Simulation summary

DFT (LDA) predicts that O3-NaCoO2 (R-3m) has a volume of 8.9 Å³ per atom.
DFT-PBE predicts that LiZn4PBi2 (P4/mmm) (at 1.5 GPa) has a volume of 26.9 Å³ per atom.